HSE06 on r2SCAN geometries predicts that an O atom (bonded to 2 In, 1 Ga and 1 Zn at 1.92 to 2.37 Å) in non-crystalline InGaZnO₄ formed by cooling at 270 kelvin per picosecond (defect-free, melt-quenched sample 8) (remark: such values missed their lab check; a learned potential made the glass; the sign means little, as η is near 1) has a quadrupole coupling C_Q of ¹⁷O of -2.55 MHz.